We ran r2SCAN+rVV10 on C$_4$H$_{10}$N$_2$O$_{10}$Zn [C2/c] and found that its elastic constant (C44) is 11.6 GPa, its elastic constant (C55) is 11.1 GPa, its elastic constant (C66) is 9.8 GPa, its elastic constant (C15) is -10.8 GPa, its elastic constant (C25) is -6.7 GPa and its elastic constant (C35) is -7.8 GPa.